DFT results

| Formula | Case | Theory | Remark | Result |
|---|---|---|---|---|
| interstitial O in amorphous In-Zn oxide (In:Zn = 5:1) | at a site where it rests at charge 0 as a peroxide ion, with O bonded to In at 2.19 Å, In at 2.20 Å, In at 2.64 Å, and O bonded to In at 2.13 Å, In at 2.29 Å, Fermi level at the conduction band minimum, against ½O2 | HISS | a learned potential made the glass; not checked against measurements, and a related check on crystals missed; one site in one model | E_form, charge state -2 -0.75 eV |
| CH2C adsorbed on Si-terminated tetragonal MoSi2(112) | - | RPBE//rev-vdW-DF2 | the same calculation in rev-vdW-DF2 missed its lab check; the surface itself rearranges | formation energy w.r.t. CH₄(g) + H₂(g) 2.75 eV |
| Cl_i in a-InGaZnO₄ (quench rate 3 K/ps) | three-coordinate chloride site when q = -1, r(Zn–Cl) = 2.56 Å, r(In–Cl) = 2.62 and 3.00 Å, E_C − E_F = 0, ½Cl₂ reference state | HISS | a learned potential made the glass; not checked against measurements; one site in one model | E_form, charge state -1 -1.02 eV |
| F_O in amorphous In-Zn oxide (In:Zn = 1:5) | O site whose first shell was Zn (2.02, 2.04, 2.05 Å) and In (2.30 Å), electron chemical potential at the CBM, atomic chemical potentials set by ½F₂ and ½O₂ | DD-PBE0 | a learned potential made the glass; not checked against measurements; one site in one model; the ion has left its site, so it's more like an interstitial near a neutral vacancy | E_form, charge state -1 0.10 eV |
| interstitial H near the interface of Si3N4 on the polar faces of Al0.25Ga0.75N | 1.7 Å into the amorphous Si3N4 from interface 1, the metal face, (0001), of Al0.25Ga0.75N against Si3N4, bonded to 1 N at charge +1, bonded to 1 Ga at charge -1, Fermi level at the VBM of Al0.25Ga0.75N, against H2 molecules | hybrid DFT (HSE06) | one site in one model; the defect moves or rebonds away from this site; not checked against measurements | E_form(q = +1) -2.77 eV |
| acac adsorbed on Si-terminated IrSi(011) (axes b < a < c) | acac: acetylacetonate | RPBE//rev-vdW-DF2 | the same calculation in rev-vdW-DF2 missed its lab check | formation energy E_f with respect to gaseous CH₄, H₂O and H₂ 5.89 eV |
| CH3C adsorbed on Ir(211) | - | RPBE//rev-vdW-DF2 | the same calculation in rev-vdW-DF2 missed its lab check | formation energy w.r.t. CH₄(g) + H₂(g) 1.37 eV |
| surface-bound Mo(HCl)NCl on (001)-oriented, Mo/N-terminated beta-phase Mo₂N | - | RPBE//rev-vdW-DF2 | the same calculation in rev-vdW-DF2 missed its lab check | formation energy relative to Mo(s), HCl(g), NH₃(g) and H₂(g) -0.48 eV |